{"formula": "PbSnS2 (lead tin sulfide)", "sg": "P2_1/m", "case": "2D sheet, N = 2 layers", "xc": "rev-vdW-DF2", "electron affinity (EA) [eV]": 3.0}
{"formula": "zinc-blende Sn0.5Ge0.5(110) slab", "case": "hydrogen-terminated film, 4.3 Å thick", "xc": "DFT-PBEsol", "electron affinity (EA) [eV]": 3.4}
{"formula": "intermetallic ZnAl", "sg": "R-3m", "case": "indium dopant on an aluminum site (InAl), sublattice concentration 1/16", "xc": "DFT-PBE", "density of states within about 0.4 eV of the Fermi energy [states/eV per atom]": 0.324}
{"formula": "phenacite-type Ge3N4(0001) slab", "case": "7.7 Å slab", "xc": "DFT-PBEsol", "electron affinity (EA) [eV]": 5.2}
{"formula": "LaAuAl3", "sg": "I4mm", "case": "(100) surface, 6.5 Å film", "xc": "DFT-PBEsol", "work function Φ [eV]": 4.0}
{"formula": "Co3Pd2", "sg": "C2/m", "case": "(001) surface, 4.1 Å film", "xc": "DFT-PBEsol", "magnetization M [μB/atom]": 1.3}
{"formula": "rhombohedral CsGeBr3(11-20) slab", "sg": "R3m", "case": "4.0 Å slab", "xc": "PBE0@PBE", "ionisation energy [eV]": 6.7}
{"formula": "MgCd2ZnS4", "sg": "Cm", "case": "(010) surface, 6.0 Å film", "xc": "PBEsol+D3", "electron affinity (EA) [eV]": 3.5}
{"formula": "YCuAs2 (yttrium copper arsenide)", "sg": "P4/nmm", "case": "neutral yttrium vacancy (VY), 32-atom cell, μi = μi(pure element)", "xc": "DFT (r2SCAN)", "ΔEf [eV]": 5.1}
{"formula": "Li3AlGa2S6 (lithium aluminum gallium sulfide)", "sg": "C2", "xc": "PBE+D3(BJ)", "K0 [GPa]": 28}
{"formula": "SnGeSb2Te5(010) slab", "sg": "Cm", "case": "6.1 Å slab", "xc": "hybrid DFT (HSE06)", "calculated band gap [eV]": 0.8}
{"formula": "α-GaN", "case": "neutral nitrogen-on-gallium antisite (NGa), Ga-rich limit, 36-atom supercell", "xc": "PBE+D3(BJ)", "remark": "doubtful: it includes the strain energy of another functional's geometry", "ΔEf [eV]": 8.7}
{"formula": "Bi2ScFeO6 (bismuth scandium iron oxide)", "sg": "R3", "xc": "SCAN", "magnetization M [μB/atom]": 0.5}
{"formula": "wurtzite InP", "case": "lead dopant on an indium site (PbIn), sublattice concentration 1/18", "xc": "DFT-PBEsol", "remark": "doubtful", "M_tot per cell [μB]": 0.010, "maximum site-projected spin moment [μB]": 0.002}
{"formula": "Nb4CN(010) slab", "sg": "P2_1/m", "case": "7.8 Å slab", "xc": "DFT (r2SCAN)", "surface formation energy [J/m²]": 3.0}
{"formula": "SnZnAsP(010) slab", "sg": "Cc", "case": "12.2 Å slab", "xc": "r2SCAN+rVV10", "surface formation energy [J/m²]": 0.9}
{"formula": "3R-GaSe", "case": "2D sheet, N = 4 layers", "xc": "rev-vdW-DF2", "average nearest-neighbour interatomic distance [Å]": 2.469, "thickness t measured between outermost atomic centres [Å]": 28.97, "mean layer spacing [Å]": 8.052}
{"formula": "ZrTaIr2Si2 (zirconium tantalum iridium silicide)", "sg": "Pmn2_1", "case": "(100) slab, 7.7 Å slab", "xc": "DFT (LDA)", "remark": "doubtful: it includes the strain energy of another functional's geometry", "surface formation energy [J/m²]": 3.2}
{"formula": "InGa5N6 (indium gallium nitride)", "sg": "P3m1", "case": "neutral nitrogen vacancy (VN) (site 1 of 6), 36-atom host supercell", "xc": "DFT-PBE", "average outward breathing displacement of the defect's nearest neighbours [Å]": -0.039, "maximum host-atom displacement Δr_max [Å]": 0.093}
{"formula": "Nb2Mo2Ge3Si5", "sg": "Amm2", "case": "neutral Ge vacancy (site 3 of 3), 36-atom cell, from the pure elements", "xc": "DFT (LDA)", "remark": "doubtful: it includes the strain energy of another functional's geometry", "ΔEf [eV]": 3.1}
{"formula": "YSc2N3 (yttrium scandium nitride)", "sg": "P2/m", "case": "neutral nitrogen vacancy (VN) (site 3 of 4), 24-atom cell, μi = μi(pure element)", "xc": "LAK", "remark": "doubtful: it includes the strain energy of another functional's geometry", "ΔEf [eV]": 4.0}
{"formula": "intermetallic AgCu(001) slab", "sg": "C2/m", "case": "12.9 Å slab", "xc": "DFT (r2SCAN)", "average nearest-neighbour interatomic distance [Å]": 2.572, "slab thickness d between the centres of the outermost atoms [Å]": 11.32, "minimum interatomic distance [Å]": 2.473}
{"formula": "ordered Ta0.5Nb0.5N(11-20) slab", "sg": "P-6m2", "case": "7.4 Å slab", "xc": "PET-OMat-S (machine-learned potential)", "surface formation energy [J/m²]": 2.2}
{"formula": "RbKCl2", "sg": "P4/mmm", "case": "(110) surface, 12.5 Å film", "xc": "DFT-PBEsol", "ionisation energy [eV]": 6.0}